{"formula": "fluorite CdF2", "sg": "Fm-3m", "case": "(111) surface, 15.9 Å film", "xc": "PET-MAD-S 1.6+D3(BJ) (machine-learned potential)", "surface energy per unit area [J/m²]": 0.6}
{"formula": "(100) Zn₄BeSe₅ surface", "sg": "I4̄m2", "case": "4.0 Å film", "xc": "GGA-PBE", "surface energy per unit area [J/m²]": 0.2}
{"formula": "(112̄0) Ga₂AsSb surface", "sg": "P3m1", "case": "6.3 Å film", "xc": "MACE-MPA-0 (machine-learned potential)", "surface energy per unit area [J/m²]": 0.4}
{"formula": "(100) Si₅C₂Ge₃ surface", "sg": "Imm2", "case": "3.5 Å film", "xc": "GGA-PBEsol", "surface energy per unit area [J/m²]": 0.9}
{"formula": "Sc2InN3", "sg": "I4/mmm", "case": "(110) surface, 6.9 Å film", "xc": "GGA-PBE", "surface energy per unit area [J/m²]": 1.0}
{"formula": "Sc3AlN4", "sg": "R-3m", "case": "(11-20) surface, 4.7 Å film", "xc": "PET-OMat-S (machine-learned potential)", "surface energy per unit area [J/m²]": 2.8}
{"formula": "(010) Pb₃S₂Se surface", "sg": "Immm", "case": "12.0 Å film", "xc": "DFT-LDA", "remark": "doubtful: it includes the strain energy of another functional's geometry", "surface energy per unit area [J/m²]": 0.3}
{"formula": "(110) niobium(IV) carbide surface", "sg": "F4̄3m", "case": "8.6 Å film", "xc": "PW91", "remark": "doubtful: it includes the strain energy of another functional's geometry", "surface energy per unit area [J/m²]": 1.9, "experiment": "NbC (Fm-3m): mean surface energy = 2.35 J/m²"}